First-principles data

DFT (r2SCAN) gives spinel Ni₂GeO₄ a mean atomic volume of 10 Å³/atom. hybrid DFT (HSE06) gives ordered In₀.₂₅Ga₀.₇₅N (space group Pmn2₁) a mean atomic volume of 12 Å³/atom.